antipolar o-HfO2 (Pbca) with 6.25% Ba cation substitution compensated by 3.12% vacancies on the O sublattice, 0% biaxial strain relative to the polar phase's (111) plane, lowest-energy orientation for this phase, one Hf30Ba2O62 SQS cell; HSE06 on r²SCAN+rVV10 geometries (remark: not checked against measurements); energy relative to the polar Pca21 film: -23.7 meV per formula unit
t-phase HfO2 (P42/nmc) with 12.5% Gd (cation-site basis) and 3.12% compensating O vacancies (O-site basis), -2% biaxial strain relative to the polar phase's (001) plane, lowest-energy orientation for this phase, one Hf28Gd4O62 SQS cell; HSE06 on r²SCAN+rVV10 geometries (remark: the same calculation in r2SCAN+rVV10 missed its lab check; the tetragonal cell is distorted, and is tetragonal only on average); energy relative to the polar Pca21 film: -21.1 meV per formula unit
tetragonal (P42/nmc) Hf0.5Zr0.5O2 doped with 12.5 at.% Ti (cation basis), -2% biaxial strain relative to the polar phase's (001) plane, lowest-energy orientation for this phase, one Hf14Zr14Ti4O64 SQS cell; LDA (remark: the same calculation in r2SCAN+rVV10 missed its lab check; the tetragonal cell is distorted, and is tetragonal only on average); energy relative to the polar Pca21 film: 11.6 meV per formula unit
tetragonal (P42/nmc) ZrO2 with uncompensated vacancies on 3.12% of the O sites, clamped to the polar phase's (001) plane at 0% biaxial strain, in its own lowest orientation, Zr32O62 cell; r2SCAN (remark: the same calculation in r2SCAN+rVV10 missed its lab check); energy relative to the polar Pca21 film: 27.5 meV per formula unit
t-phase Hf0.5Zr0.5O2 (P42/nmc) with 6.25% Al (cation-site basis) and 1.56% compensating O vacancies (O-site basis), +1% biaxial strain relative to the polar phase's (001) plane, lowest-energy orientation for this phase, one Hf15Zr15Al2O63 SQS cell; HSE06 on r²SCAN+rVV10 geometries (remark: the same calculation in r2SCAN+rVV10 missed its lab check; the tetragonal cell is distorted, and is tetragonal only on average); energy relative to the polar Pca21 film: 3.3 meV per formula unit
monoclinic P21/c Hf0.5Zr0.5O2 with uncompensated V_O on 1.56% of the O sites, +2% biaxial strain relative to the polar phase's (001) plane, lowest-energy orientation for this phase, one Hf16Zr16O63 SQS cell; HSE06 on r²SCAN+rVV10 geometries (remark: not checked against measurements); energy relative to the polar Pca21 film: -91.7 meV per formula unit
monoclinic P21/c ZrO2 with uncompensated V_O on 1.56% of the O sites, pseudomorphic to the polar phase's (001) plane biaxially strained by -2%, adopting its own minimum-energy orientation, Zr32O63 cell; PBEsol (remark: not checked against measurements); energy relative to the polar Pca21 film: -36.4 meV per formula unit
monoclinic (P21/c) Hf0.5Zr0.5O2 with Ba on 3.12% of the cation sites and compensating vacancies on 1.56% of the O sites, clamped to the polar phase's (001) plane at -2% biaxial strain, in its own lowest orientation, one quasi-random Zr16Hf15BaO63 cell; r2SCAN (remark: not checked against measurements); energy relative to the polar Pca21 film: -29.6 meV per formula unit
tetragonal (P42/nmc) ZrO2 with Ga on 6.25% of the cation sites and compensating vacancies on 1.56% of the O sites, clamped to the polar phase's (111) plane at 0% biaxial strain, in its own lowest orientation, one quasi-random Zr30Ga2O63 cell; LDA (remark: the same calculation in r2SCAN+rVV10 missed its lab check); energy relative to the polar Pca21 film: -16.2 meV per formula unit
HfO2 (polar orthorhombic Pca2₁) doped with La on 6.25% of the cation sublattice and charge-balanced by vacancies on 1.56% of O sites, 0% biaxial strain relative to the polar phase's (111) plane, lowest-energy orientation for this phase, one Hf30La2O63 SQS cell; HSE06 on r²SCAN+rVV10 geometries (remark: not checked against measurements); energy relative to the polar Pca21 film: 0.0 meV per formula unit
polar orthorhombic (Pca21) ZrO2 with In on 6.25% of the cation sites and compensating vacancies on 1.56% of the O sites, clamped to the polar phase's (111) plane at +2% biaxial strain, in its own lowest orientation, one quasi-random Zr30In2O63 cell; PBEsol (remark: not checked against measurements); energy relative to the polar Pca21 film: 0.0 meV per formula unit
ZrO2 (polar orthorhombic Pca2₁) doped with Al on 12.5% of the cation sublattice and charge-balanced by vacancies on 3.12% of O sites, +2% biaxial strain relative to the polar phase's (111) plane, lowest-energy orientation for this phase, one Zr28Al4O62 SQS cell; HSE06 on r²SCAN+rVV10 geometries (remark: not checked against measurements; the polar phase is strongly distorted; the best-oriented polar phase is strongly distorted); energy relative to the polar Pca21 film: 0.0 meV per formula unit
Hf0.5Zr0.5O2 (polar orthorhombic Pca2₁) doped with La on 12.5% of the cation sublattice and charge-balanced by vacancies on 3.12% of O sites, +2% biaxial strain relative to the polar phase's (111) plane, lowest-energy orientation for this phase, one Hf14Zr14La4O62 SQS cell; r²SCAN+rVV10 (remark: not checked against measurements; the polar phase is strongly distorted; the best-oriented polar phase is strongly distorted); energy relative to the polar Pca21 film: -3.1 meV per formula unit
antipolar o-HfO2 (Pbca) with 3.12% anion-site N doping compensated by V_O on 1.56% of O sites, pseudomorphic to the polar phase's (111) plane biaxially strained by 0%, adopting its own minimum-energy orientation, Hf32O61N2 cell; LDA (remark: not checked against measurements); energy relative to the polar Pca21 film: -14.9 meV per formula unit
antipolar o-Hf0.5Zr0.5O2 (Pbca) with 6.25% Er cation substitution compensated by 1.56% vacancies on the O sublattice, -2% biaxial strain relative to the polar phase's (111) plane, lowest-energy orientation for this phase, one Hf15Zr15Er2O63 SQS cell; r²SCAN+rVV10 (remark: not checked against measurements); energy relative to the polar Pca21 film: -14.2 meV per formula unit
t-phase HfO2 (P42/nmc) with 6.25% Y (cation-site basis) and 1.56% compensating O vacancies (O-site basis), -1% biaxial strain relative to the polar phase's (001) plane, lowest-energy orientation for this phase, one Hf30Y2O63 SQS cell; r2SCAN (remark: the same calculation in r2SCAN+rVV10 missed its lab check; the tetragonal cell has distorted in this method); energy relative to the polar Pca21 film: 44.5 meV per formula unit
antipolar orthorhombic (Pbca) ZrO2, clamped to the polar phase's (101) plane at -3% biaxial strain, in its own lowest orientation; r²SCAN+rVV10 (remark: not checked against measurements); energy relative to the polar Pca21 film: -28.7 meV per formula unit
antipolar o-HfO2 (Pbca) with 6.25% In cation substitution compensated by 1.56% vacancies on the O sublattice, 0% biaxial strain relative to the polar phase's (001) plane, lowest-energy orientation for this phase, one Hf30In2O63 SQS cell; LDA (remark: not checked against measurements); energy relative to the polar Pca21 film: -12.4 meV per formula unit
tetragonal (P42/nmc) Hf0.5Zr0.5O2 with Ca on 6.25% of the cation sites and compensating vacancies on 3.12% of the O sites, clamped to the polar phase's (111) plane at +2% biaxial strain, in its own lowest orientation, one quasi-random Hf15Zr15Ca2O62 cell; r²SCAN+rVV10 (remark: this method missed its lab check; the tetragonal cell is distorted, and is tetragonal only on average); energy relative to the polar Pca21 film: -25.3 meV per formula unit
monoclinic Hf0.5Zr0.5O2 (P21/c), -1% biaxial strain relative to the polar phase's (101) plane, lowest-energy orientation for this phase, one Hf16Zr16O64 SQS cell; r²SCAN+rVV10 (remark: not checked against measurements; the monoclinic phase is strongly distorted); energy relative to the polar Pca21 film: 55.8 meV per formula unit
tetragonal (P42/nmc) HfO2 with Sc on 12.5% of the cation sites and compensating vacancies on 3.12% of the O sites, clamped to the polar phase's (001) plane at +2% biaxial strain, in its own lowest orientation, one quasi-random Hf28Sc4O62 cell; r²SCAN+rVV10 (remark: this method missed its lab check; the tetragonal cell is distorted, and is tetragonal only on average); energy relative to the polar Pca21 film: 17.1 meV per formula unit
antipolar orthorhombic (Pbca) ZrO2 with Ti on 12.5% of the cation sites, clamped to the polar phase's (001) plane at +2% biaxial strain, in its own lowest orientation, one quasi-random Zr28Ti4O64 cell; PBEsol (remark: not checked against measurements); energy relative to the polar Pca21 film: 1.8 meV per formula unit
t-phase Hf0.5Zr0.5O2 (P42/nmc) with 3.12% Zn (cation-site basis) and 1.56% compensating O vacancies (O-site basis), 0% biaxial strain relative to the polar phase's (111) plane, lowest-energy orientation for this phase, one Zr16Hf15ZnO63 SQS cell; r2SCAN (remark: the same calculation in r2SCAN+rVV10 missed its lab check); energy relative to the polar Pca21 film: 36.3 meV per formula unit
tetragonal (P42/nmc) ZrO2 with Y on 12.5% of the cation sites and compensating vacancies on 3.12% of the O sites, clamped to the polar phase's (001) plane at +2% biaxial strain, in its own lowest orientation, one quasi-random Zr28Y4O62 cell; r2SCAN (remark: the same calculation in r2SCAN+rVV10 missed its lab check; a more distorted form of the stress-free polar phase is lower; the tetragonal cell is distorted, and is tetragonal only on average); energy relative to the polar Pca21 film: -17.4 meV per formula unit